Q: What does RPBE give for S diffusion in bulk Mo (remark: the same calculation in r2SCAN missed its lab check)?
A: The migration barrier of the S interstitial or interstitialcy is 0.25 eV.